DFT results

amorphous HfO2 with 6.7 OH per nm², carrying the product of Ru(dmbd)(CO)3 → Ru(dmbd)(CO)2* + CO, reaction Ru(dmbd)(CO)2* + H2 → Ru(dmbd)(CO)(H2)* + CO, 1.19 nm² cell | ωB97M-V//r2SCAN+rVV10 (remark: not checked against measurements; a higher saddle may lie on the way; one patch of a glass that a learned potential made; the ligand could probably leave far faster unaided; the precursor's own reaction is doubtful; the saddle covers only part of the step) | activation barrier (from the adsorbed state): 1.30 eV | transition-state energy (relative to the separated reactants): 1.21 eV
SrMgPt in Pnma, relaxed using the r2SCAN functional, b the shortest axis and c the longest | HSE06 + Boltzmann transport with a constant relaxation time (remark: the same calculation in r2SCAN missed its lab check on Hall coefficients for a constant mean free path; the mean Hall coefficient's sign depends on the scattering that is assumed) | ordinary weak-field Hall coefficient at 295 K (negative if electron-like) (field along a): -1.35 ×10⁻¹⁰ m³/C | ordinary weak-field Hall coefficient at 295 K (negative if electron-like) (field along b): 4.06 ×10⁻¹⁰ m³/C | ordinary weak-field Hall coefficient at 295 K (negative if electron-like) (field along c): -0.928 ×10⁻¹⁰ m³/C | ordinary weak-field Hall coefficient at 295 K (negative if electron-like) (averaged over directions): 0.592 ×10⁻¹⁰ m³/C
amorphous indium gallium zinc oxide (In:Ga:Zn = 5:1:3 in atomic ratio) with interstitial oxygen, at a site where it rests at charge 0 as a peroxide ion, with O bonded to In at 2.15 Å, In at 2.15 Å, Ga at 2.33 Å, and O bonded to Ga at 1.91 Å, In at 2.51 Å | DD-PBE0 (remark: a learned potential made the glass; not checked against measurements, and a related check on crystals missed; a single hole may be bound too weakly; one site in one model) | effective correlation energy U: -0.61 eV
gaseous GeH3(NHtBu)⁺, doublet, cation of: (tert-butylamino)germane | ωB97X-D3(BJ) | zero-point energy: 4.411 eV